DFT results

At the DFT (PBE) level, the Ta-Mo-Co compound TaMoCo6 (P4/mmm, No. 123) shows an E_form of -0.13 eV/atom. According to WC, the Mn-Sn compound Mn5Sn3 (P63/mcm, No. 193) (remark: doubtful: it includes the strain energy of another functional's geometry) has an E_form of 0.22 eV/atom. At the DFT (PBE) level, ErCr3B3C (Cmcm, No. 63) shows an E_form of 0.01 eV/atom. According to DFT (PBE), TaNb2C3 (C2/c) has an E_form of -0.63 eV/atom. According to DFT (r2SCAN), ThB12 (Fm-3m) has an E_form of -0.26 eV/atom. According to DFT (PBE), MoSiC2 (P3m1, No. 156) (remark: doubtful: it includes the strain energy of another functional's geometry) has an E_form of 0.20 eV/atom. At the PW91 level, the barium strontium hafnium sulfide BaSrHf2S6 (P-6m2, No. 187) (remark: doubtful: it includes the strain energy of another functional's geometry) shows an E_form of -1.76 eV/atom. At the DFT (LDA) level, SnSi3C2Ge2 (Cm, No. 8) (remark: doubtful: it includes the strain energy of another functional's geometry) shows an E_form of 0.29 eV/atom. At the MACE-MPA-0 (machine-learned potential) level, ordered BeTe0.25Se1.75 (F-43m, No. 216) shows an E_form of -0.35 eV/atom. At the DFT (r2SCAN) level, HfTiSi2O8 (Pmmm) shows an E_form of -3.06 eV/atom. According to DFT (LDA), c-hafnium oxide (remark: doubtful: it includes the strain energy of another functional's geometry) has an E_form of -3.96 eV/atom. Experiment gives HfO2 (phase not stated) a formation enthalpy of -271.1 kcal/mol (298 K). At the vdW-DF-cx level, Pb4SSe2Te (Pm, No. 6) (remark: doubtful: it includes the strain energy of another functional's geometry) shows an E_form of -0.49 eV/atom.